Relaxed structures from a DFT study of these cases:
- tricarbonyl(trimethylenemethane)ruthenium adsorbed on a full inhibitor layer of 3-hexyne (bound by hexyne + H* → C6H11*; 2.7 per nm²) on amorphous WO3 with 4.1 OH per nm² (a model of tungsten's native oxide)
- the reaction Ru(tmm)(CO)3 → Ru(tmm)(CO)2* + CO (Ru(tmm)(CO)3 = tricarbonyl(trimethylenemethane)ruthenium) at a full inhibitor layer of 3-hexyne (bound by hexyne + H* → C6H11*; 2.7 per nm²) on amorphous WO3 with 4.1 OH per nm² (a model of tungsten's native oxide)
- tricarbonyl(trimethylenemethane)ruthenium adsorbed on a full inhibitor layer of 3-hexyne (bound by hexyne + H* → C6H11*; 2.7 per nm²), less one molecule per cell, on amorphous WO3 with 4.1 OH per nm² (a model of tungsten's native oxide)
- the reaction O-H* + Ru(tmm)(CO)3 → O-Ru(CO)3(tmm·H)* (Ru(tmm)(CO)3 = tricarbonyl(trimethylenemethane)ruthenium) at a full inhibitor layer of 3-hexyne (bound by hexyne + H* → C6H11*; 2.7 per nm²), less one molecule per cell, on amorphous WO3 with 4.1 OH per nm² (a model of tungsten's native oxide)
- the reaction Ru(tmm)(CO)3 → Ru(tmm)(CO)2* + CO (Ru(tmm)(CO)3 = tricarbonyl(trimethylenemethane)ruthenium) at a full inhibitor layer of 3-hexyne (bound by hexyne + H* → C6H11*; 2.7 per nm²), less one molecule per cell, on amorphous WO3 with 4.1 OH per nm² (a model of tungsten's native oxide)

They can include metastable forms and reference structures, such as a clean host or a free molecule. Learned potentials proposed many of the starting structures, and made any amorphous part.

A slab (C25H42O78RuW24), relaxed in r2SCAN+rVV10 with the first 41 atoms held:
170
Lattice="13 0 0 -6.5 11.2583 0 0 0 32.5" pbc="T T F"
O 9.265 6.312 6
O 4.03 7.802 6.834
O 5.083 1.396 6.901
O 6.802 7.093 6.996
W 8.525 6.497 7.505
O 9.619 2.319 7.848
W 5.19 7.299 7.954
O -4.59 11.031 8.09
O 8.461 4.839 8.161
O -3.351 7.589 8.39
W 5.209 1.922 8.495
O -0.436 8.037 8.541
O 4.078 3.421 8.591
O 6.772 2.964 8.651
O 0 2.267 8.779
O 4.562 5.848 8.786
O 1.914 5.646 9.039
W 8.707 3.062 9.056
O 5.324 8.605 9.173
O 6.236 0.538 9.312
O -2.498 9.727 9.434
O 3.776 1.086 9.534
O 7.17 6.813 9.628
W -1.751 8.041 9.59
W 3.143 4.679 9.686
W -3.952 10.958 9.659
O -5.116 9.355 10.006
O -2.032 6.262 10.066
O 8.383 1.628 10.191
O 9.856 3.882 10.182
O 2.038 3.284 10.321
W 0.402 2.379 10.408
O 1.269 0.734 10.642
W 6.707 8.163 10.662
O -0.513 4.042 10.75
W 7.045 0.512 11.014
O 11.819 1.503 11.228
O 2.555 7.682 11.188
O 1.342 10.29 11.179
O 3.686 5.254 11.291
O -0.996 8.367 11.286
O 5.663 9.815 11.315
W -1.936 4.94 11.446
O 5.28 7.278 11.646
O 5.362 0.215 11.725
O -3.497 10.401 11.776
O 9.231 5.73 11.986
O 7.755 7.901 12.196
W 5.109 11.235 12.203
O -1.011 6.102 12.437
W 3.569 7.042 12.384
O 7.298 1.608 12.536
O 3.202 1.686 12.659
O 3.455 11.046 12.716
O 0.694 2.919 12.845
O 10.6 3.748 12.792
W 3.893 0.157 12.933
W -0.708 8.183 13.167
W 8.749 6.784 13.343
O 1.001 8.689 13.329
O -2.719 7.703 13.401
O 3.627 8.532 13.499
O 12.615 0.004 13.645
O 2.399 6.091 13.564
O -1.355 9.723 13.669
O 7.228 5.923 14.03
O 5.31 0.983 14.189
O 6.24 3.515 14.284
O 4.644 6.046 14.304
W 6.873 1.829 14.367
W 2.452 9.756 14.444
O 8.687 2.77 14.495
W 0.781 3.319 14.529
O -3.627 10.866 14.539
O 1.422 11.225 14.489
O 9.675 5.444 14.569
W 10.197 3.69 14.707
O 10.973 1.811 14.777
O 2.666 3.539 14.798
O -0.876 4.092 14.787
O -0.572 7.152 14.797
H -1.332 6.559 14.907
O 8.246 8.138 14.905
W 3.185 5.337 15.225
H 0.546 5.9 15.284
O 4.019 10.465 15.344
O 0.475 1.818 15.442
O 1.138 5.133 15.483
W 6.274 5.167 15.482
W -4.565 9.755 15.614
W 11.833 0.496 15.651
O 1.911 8.835 15.763
O 6.835 10.514 15.99
O 4.659 4.382 16.097
O 6.924 1.658 16.225
H -1.237 10.906 16.418
O 7.478 4.465 16.466
O 6.145 6.741 16.54
H 4.256 1.993 16.645
O 10.242 3.733 16.584
H -2.466 6.233 16.599
O 3.05 6.209 16.778
O -3.695 9.58 17.077
C 5.357 0.238 17.337
H 3.245 0.706 17.319
C 6.699 0.899 17.326
O 11.54 0.851 17.294
H -1.641 8.44 17.327
H 5.325 8.983 17.275
C 4.194 1.23 17.423
H -0.094 7.611 17.433
C -2.142 5.77 17.526
C -2.263 4.44 17.631
C 6.688 7.446 17.573
H 3.419 8.405 17.69
H 8.217 5.973 17.78
O 0.962 3.142 17.924
C 6.169 8.652 17.869
C -0.976 7.907 18.006
H 8.564 1.407 18.055
C 1.683 3.996 18.143
H 1.722 8.664 18.079
H -1.191 10.794 18.169
C 7.651 0.858 18.267
C 7.853 6.852 18.309
H -4.345 7.593 18.277
H 4.189 1.725 18.395
H -5.941 10.496 18.369
H 11.301 2.622 18.532
C 4.627 4.377 18.506
C 2.714 8.555 18.502
C -1.692 6.698 18.6
O 5.617 3.849 18.699
Ru 2.947 5.308 18.784
H -0.674 8.614 18.783
C -2.016 3.613 18.853
C 6.701 9.606 18.895
H 2.983 9.486 19.008
H 8.85 3.295 19.138
H -2.554 7.054 19.179
H -1.061 6.163 19.315
H -1.196 4.051 19.428
H 4.919 7.343 19.419
H 7.574 9.186 19.397
H 4.849 10.594 19.43
H 0.675 7.145 19.493
C 2.784 7.462 19.51
H 0.521 10.489 19.517
C 7.512 0.205 19.607
C 9.736 3.509 19.737
H 6.912 5.608 19.834
C 7.556 6.484 19.766
C 1.606 6.811 19.919
C 4.038 6.932 19.892
C 5.678 10.089 19.927
H 8.509 0.011 20.012
H 5.708 1.223 20.257
H 9.557 4.443 20.269
H 8.484 6.25 20.29
H 7.076 7.304 20.303
C 2.886 4.445 20.408
H 9.852 2.714 20.477
H 5.28 9.274 20.534
C 6.732 1.069 20.605
H 6.144 10.812 20.6
H 7.194 2.052 20.712
H 1.534 6.362 20.903
H 4.186 6.528 20.888
O 2.854 3.891 21.409
H 6.693 0.596 21.589

A slab (C18H36O75W24), relaxed in r2SCAN+rVV10 with the first 41 atoms held:
153
Lattice="13 0 0 -6.5 11.2583 0 0 0 30" pbc="T T F"
O 9.265 6.312 6
O 4.03 7.802 6.834
O 5.083 1.396 6.901
O 6.802 7.093 6.995
W 8.525 6.497 7.505
O 9.619 2.319 7.848
W 5.19 7.299 7.954
O -4.59 11.031 8.09
O 8.461 4.839 8.161
O -3.351 7.589 8.39
W 5.209 1.922 8.495
O -0.436 8.037 8.541
O 4.078 3.421 8.591
O 6.772 2.964 8.651
O 0 2.267 8.779
O 4.562 5.848 8.786
O 1.914 5.646 9.039
W 8.707 3.062 9.056
O 5.324 8.605 9.173
O 6.236 0.538 9.312
O -2.498 9.727 9.434
O 3.776 1.086 9.534
O 7.17 6.813 9.628
W -1.751 8.041 9.59
W 3.143 4.679 9.686
W -3.952 10.958 9.659
O -5.116 9.355 10.006
O -2.032 6.262 10.066
O 8.383 1.628 10.191
O 9.856 3.882 10.182
O 2.038 3.284 10.321
W 0.402 2.379 10.408
O 1.269 0.734 10.642
W 6.707 8.163 10.662
O -0.513 4.042 10.75
W 7.045 0.512 11.014
O 11.819 1.503 11.228
O 2.555 7.682 11.188
O 1.342 10.29 11.179
O 3.686 5.254 11.291
O -0.996 8.367 11.286
O 5.695 9.834 11.336
W -1.937 4.94 11.449
O 5.264 7.302 11.631
O 5.369 0.195 11.733
O -3.498 10.393 11.78
O 9.234 5.742 11.984
O 7.744 7.891 12.193
W 5.129 11.242 12.23
O -1.012 6.107 12.437
W 3.571 7.027 12.373
O 7.274 1.642 12.525
O 3.22 1.683 12.628
O 3.478 10.985 12.738
O 10.604 3.761 12.802
W 3.887 0.152 12.938
O 0.613 2.831 12.88
W -0.704 8.186 13.169
W 8.761 6.793 13.346
O -2.718 7.722 13.383
O 1.008 8.699 13.359
O 2.332 6.02 13.467
O 3.587 8.457 13.577
O 12.616 0.009 13.686
O -1.355 9.72 13.679
O 4.635 5.835 14.03
O 7.243 5.899 14.018
O 5.311 0.962 14.197
W 6.855 1.843 14.361
O 6.143 3.496 14.357
O 1.435 11.239 14.424
O 8.657 2.82 14.467
W 2.441 9.77 14.457
O -3.668 10.898 14.539
W 0.741 3.265 14.555
O 9.69 5.476 14.57
O 2.623 3.495 14.657
W 10.182 3.707 14.723
O 10.955 1.817 14.826
O -0.884 4.109 14.812
H -1.278 6.472 14.806
O -0.578 7.144 14.785
O 8.208 8.178 14.872
W 3.168 5.294 15.058
O 4 10.471 15.35
W 6.229 5.206 15.438
O 0.458 1.798 15.532
H 0.552 5.776 15.503
O 1.179 5.029 15.579
W -4.601 9.779 15.62
W 11.813 0.494 15.712
O 1.861 8.955 15.857
O 4.508 4.569 16.133
O 6.783 10.475 16.094
O 6.994 1.607 16.203
O 2.992 6.704 16.224
H 2.387 7.491 16.193
O 6.027 6.807 16.368
H -1.146 10.738 16.392
O 7.382 4.513 16.478
O 10.179 3.798 16.585
H -2.026 6.187 16.565
H 4.401 1.758 16.717
O -3.702 9.541 17.051
C 6.952 0.636 17.164
H 4.596 8.54 17.184
C 5.594 0.031 17.31
O 11.469 0.868 17.337
H 0.06 7.62 17.415
H 8.294 6.835 17.505
H 8.956 0.959 17.561
C 4.518 1.089 17.57
C -1.967 5.743 17.551
C 6.283 7.444 17.557
C -2.369 4.468 17.679
C 8.08 0.373 17.829
H 3.559 0.607 17.762
C 5.404 8.399 17.897
H -0.89 10.555 18.116
C 7.49 6.892 18.249
H 0.654 6.206 18.296
H 4.776 1.698 18.439
C -0.009 7.071 18.357
H 7.274 5.844 18.486
H 2.494 9.865 18.529
C -1.455 6.637 18.626
H 10.873 2.649 18.712
H 8.409 3.262 18.728
H -2.085 7.534 18.661
C 10.535 3.664 18.935
H 4.837 10.146 18.933
C 1.766 10.603 18.888
H 0.84 10.053 19.061
H 0.353 7.724 19.153
C 5.33 9.197 19.157
H -4.675 8.619 19.271
C 9.105 3.632 19.482
C 8.012 7.598 19.491
H 6.318 9.449 19.535
H -1.531 6.16 19.606
H -1.785 4.078 19.68
H 8.786 4.633 19.776
H 8.888 7.059 19.855
H 3.527 8.221 19.895
H 9.709 0.48 20.046
C 4.536 8.455 20.24
C 2.265 11.212 20.199
H 7.282 7.616 20.299
H 9.044 2.984 20.356
H 5.018 7.51 20.494
H 8.041 0.672 20.587
H 2.423 10.442 20.955
H 4.458 9.058 21.146

A slab (C25H42O78RuW24), relaxed in r2SCAN+rVV10 with the first 41 atoms held:
170
Lattice="13 0 0 -6.5 11.2583 0 0 0 32.5" pbc="T T F"
O 9.265 6.312 6
O 4.03 7.802 6.834
O 5.083 1.396 6.901
O 6.802 7.093 6.996
W 8.525 6.497 7.505
O 9.619 2.319 7.848
W 5.19 7.299 7.954
O -4.59 11.031 8.09
O 8.461 4.839 8.161
O -3.351 7.589 8.39
W 5.209 1.922 8.495
O -0.436 8.037 8.541
O 4.078 3.421 8.591
O 6.772 2.964 8.651
O 0 2.267 8.779
O 4.562 5.848 8.786
O 1.914 5.646 9.039
W 8.707 3.062 9.056
O 5.324 8.605 9.173
O 6.236 0.538 9.312
O -2.498 9.727 9.434
O 3.776 1.086 9.534
O 7.17 6.813 9.628
W -1.751 8.041 9.59
W 3.143 4.679 9.686
W -3.952 10.958 9.659
O -5.116 9.355 10.006
O -2.032 6.262 10.066
O 8.383 1.628 10.191
O 9.856 3.882 10.182
O 2.038 3.284 10.321
W 0.402 2.379 10.408
O 1.269 0.734 10.642
W 6.707 8.163 10.662
O -0.513 4.042 10.75
W 7.045 0.512 11.014
O 11.819 1.503 11.228
O 2.555 7.682 11.188
O 1.342 10.29 11.179
O 3.686 5.254 11.291
O -0.996 8.367 11.286
O 5.693 9.831 11.344
W -1.939 4.939 11.452
O 5.272 7.292 11.642
O 5.364 0.202 11.72
O -3.494 10.379 11.75
O 9.242 5.76 11.98
O 7.751 7.89 12.182
W 5.137 11.245 12.235
O -1.012 6.107 12.441
W 3.574 7.028 12.37
O 7.269 1.631 12.539
O 3.187 1.657 12.653
O 10.581 3.766 12.804
O 3.486 10.991 12.751
W 3.879 0.129 12.926
O 0.615 2.865 12.864
W -0.685 8.183 13.163
W 8.76 6.798 13.349
O -2.72 7.724 13.431
O 1.023 8.674 13.363
O 2.362 6.037 13.485
O 3.607 8.465 13.57
O 12.627 0.019 13.687
O -1.331 9.72 13.653
O 7.229 5.884 13.994
O 4.633 5.812 14.103
O 5.288 0.941 14.193
W 6.834 1.813 14.374
O 6.128 3.47 14.39
O 1.438 11.223 14.423
O 8.64 2.796 14.492
W 0.725 3.303 14.537
W 2.488 9.783 14.466
O -3.652 10.795 14.488
O 9.657 5.47 14.572
O 2.61 3.511 14.692
W 10.159 3.701 14.732
O 10.946 1.817 14.841
O -0.917 4.1 14.806
O -0.568 7.146 14.795
O 8.118 8.186 14.827
H -1.332 6.551 14.866
W 3.136 5.306 15.111
H 0.511 5.888 15.267
O 1.116 5.124 15.441
W 6.248 5.201 15.428
O 4.031 10.477 15.36
O 0.449 1.831 15.514
W -4.592 9.745 15.628
W 11.849 0.52 15.721
O 1.906 8.944 15.855
O 6.82 10.506 16.12
O 6.952 1.539 16.218
O 4.529 4.561 16.196
H 2.419 7.532 16.246
O 2.986 6.71 16.276
O 7.426 4.501 16.44
O 6.087 6.793 16.392
H -2.106 6.224 16.53
H -1.184 11.007 16.466
O 10.176 3.813 16.595
O 2.977 0.886 16.904
O -3.666 9.352 17.006
H -0.044 9.803 17.021
C 7.179 0.531 17.111
C 3.33 1.935 17.226
C -0.443 10.797 17.24
O 11.505 0.892 17.346
H -0.014 7.653 17.256
H 4.779 8.6 17.269
H 8.473 6.864 17.423
H 9.058 1.312 17.526
C -1.988 5.79 17.514
C 6.452 7.45 17.542
C 8.357 0.51 17.74
C -2.352 4.507 17.667
C 5.641 8.451 17.917
Ru 3.648 3.629 17.968
C 1.796 3.91 17.969
O 0.659 3.906 18.161
C 7.676 6.869 18.176
H 7.471 5.808 18.348
H 0.67 6.402 18.292
C -0.056 7.214 18.254
H 3.217 10.274 18.336
H 6.405 4.015 18.467
C -1.472 6.715 18.562
H -2.135 7.587 18.6
H -1.916 10.045 18.628
C -1.12 10.79 18.611
H 11.007 2.716 18.714
H 1.554 9.91 18.739
C 2.286 10.719 18.704
H 4.928 0.5 18.827
H 8.527 3.196 18.834
C 5.663 3.392 18.948
C 10.632 3.718 18.935
H 4.905 5.989 18.934
H 5.328 10.306 18.869
H 0.241 7.978 18.975
H 5.957 2.367 19.136
C 5.723 9.321 19.128
H -4.423 8.488 19.317
C 4.21 5.291 19.383
H 6.752 9.481 19.44
H -0.411 10.567 19.41
C 9.23 3.637 19.541
C 8.199 7.478 19.468
H -1.672 4.171 19.641
H -1.503 6.251 19.55
C 4.65 3.988 19.749
H 8.862 4.628 19.809
H 9.029 6.87 19.828
H 3.365 5.727 19.903
H 3.874 8.57 19.998
C 9.024 0.033 20.104
H 9.858 0.738 20.09
C 3.571 3.077 20.054
H 3.811 2.039 20.25
H 7.443 7.492 20.252
C 4.91 8.747 20.295
H 9.232 3.022 20.441
H 8.14 0.57 20.456
H 2.704 3.46 20.579
H 5.319 7.791 20.625
H 2.756 10.505 20.821
H 4.912 9.435 21.142
O 6.298 4.13 24.274
C 6.891 4.821 24.935

A slab (C24H42O77RuW24), relaxed in r2SCAN+rVV10 with the first 41 atoms held:
168
Lattice="13 0 0 -6.5 11.2583 0 0 0 32.5" pbc="T T F"
O 9.265 6.312 6
O 4.03 7.802 6.834
O 5.083 1.396 6.901
O 6.802 7.093 6.996
W 8.525 6.497 7.505
O 9.619 2.319 7.848
W 5.19 7.299 7.954
O -4.59 11.031 8.09
O 8.461 4.839 8.161
O -3.351 7.589 8.39
W 5.209 1.922 8.495
O -0.436 8.037 8.541
O 4.078 3.421 8.591
O 6.772 2.964 8.651
O 0 2.267 8.779
O 4.562 5.848 8.786
O 1.914 5.646 9.039
W 8.707 3.062 9.056
O 5.324 8.605 9.173
O 6.236 0.538 9.312
O -2.498 9.727 9.434
O 3.776 1.086 9.534
O 7.17 6.813 9.628
W -1.751 8.041 9.59
W 3.143 4.679 9.686
W -3.952 10.958 9.659
O -5.116 9.355 10.006
O -2.032 6.262 10.066
O 8.383 1.628 10.191
O 9.856 3.882 10.182
O 2.038 3.284 10.321
W 0.402 2.379 10.408
O 1.269 0.734 10.642
W 6.707 8.163 10.662
O -0.513 4.042 10.75
W 7.045 0.512 11.014
O 11.819 1.503 11.228
O 2.555 7.682 11.188
O 1.342 10.29 11.179
O 3.686 5.254 11.291
O -0.996 8.367 11.286
O 5.693 9.831 11.344
W -1.939 4.939 11.452
O 5.272 7.292 11.642
O 5.364 0.202 11.72
O -3.494 10.379 11.75
O 9.242 5.76 11.981
O 7.751 7.89 12.182
W 5.138 11.245 12.235
O -1.012 6.107 12.441
W 3.574 7.028 12.37
O 7.269 1.63 12.539
O 3.187 1.657 12.653
O 10.581 3.767 12.804
O 3.487 10.991 12.751
W 3.88 0.129 12.926
O 0.615 2.864 12.864
W -0.685 8.183 13.163
W 8.76 6.798 13.35
O -2.72 7.724 13.431
O 1.023 8.674 13.363
O 2.363 6.037 13.485
O 3.607 8.465 13.57
O 12.627 0.019 13.688
O -1.331 9.72 13.653
O 7.229 5.883 13.995
O 4.633 5.812 14.103
O 5.289 0.94 14.193
W 6.835 1.812 14.374
O 6.129 3.47 14.39
O 1.438 11.223 14.423
O 8.641 2.795 14.492
W 0.725 3.303 14.537
W 2.489 9.783 14.467
O -3.651 10.795 14.488
O 9.658 5.47 14.572
O 2.61 3.511 14.692
W 10.159 3.701 14.732
O 10.946 1.817 14.841
O -0.917 4.1 14.807
O -0.568 7.145 14.794
O 8.117 8.187 14.825
H -1.331 6.55 14.864
W 3.137 5.305 15.111
H 0.511 5.888 15.266
O 1.116 5.124 15.441
W 6.248 5.2 15.428
O 4.031 10.477 15.36
O 0.449 1.831 15.515
W -4.592 9.745 15.628
W 11.85 0.52 15.722
O 1.907 8.943 15.854
O 6.821 10.507 16.12
O 6.953 1.537 16.218
O 4.528 4.56 16.196
H 2.421 7.533 16.245
O 2.986 6.71 16.276
O 7.426 4.499 16.44
O 6.087 6.792 16.393
H -2.094 6.22 16.53
H -1.184 11.006 16.464
O 10.177 3.812 16.595
O 2.974 0.882 16.907
O -3.665 9.35 17.005
H -0.045 9.801 17.018
C 7.18 0.527 17.11
C 3.327 1.931 17.227
C -0.443 10.794 17.238
O 11.506 0.893 17.346
H -0.005 7.647 17.256
H 4.783 8.602 17.27
H 8.474 6.856 17.422
H 9.059 1.307 17.523
C -1.981 5.786 17.516
C 6.455 7.448 17.542
C 8.358 0.505 17.738
C -2.352 4.505 17.669
C 5.645 8.451 17.917
Ru 3.646 3.626 17.967
C 1.794 3.907 17.969
O 0.657 3.9 18.162
C 7.678 6.865 18.176
H 7.469 5.805 18.349
H 0.678 6.396 18.29
C -0.047 7.208 18.253
H 3.22 10.269 18.331
H 6.403 4.013 18.46
C -1.463 6.711 18.563
H -2.124 7.584 18.601
H -1.919 10.046 18.624
C -1.119 10.787 18.61
H 11.003 2.716 18.719
H 1.557 9.903 18.734
C 2.288 10.713 18.7
H 4.934 0.499 18.828
H 8.521 3.194 18.816
C 5.662 3.391 18.944
C 10.623 3.717 18.937
H 4.903 5.989 18.925
H 5.336 10.306 18.871
H 0.253 7.972 18.974
H 5.956 2.367 19.134
C 5.73 9.32 19.129
H -4.416 8.483 19.314
C 4.209 5.291 19.378
H 6.76 9.478 19.44
H -0.411 10.557 19.407
C 9.217 3.634 19.531
C 8.206 7.474 19.466
H -1.687 4.171 19.648
H -1.494 6.247 19.551
C 4.651 3.989 19.746
H 8.846 4.625 19.796
H -3.963 6.864 19.822
H 3.365 5.727 19.898
H 3.882 8.569 20.001
C 9.027 0.026 20.099
H 9.858 0.734 20.085
C 3.573 3.078 20.055
H 3.814 2.041 20.253
H 7.453 7.487 20.254
C 4.918 8.745 20.296
H 9.211 3.018 20.431
H 8.142 0.559 20.454
H 2.706 3.462 20.581
H 5.326 7.789 20.626
H 2.763 10.498 20.816
H 4.921 9.433 21.144
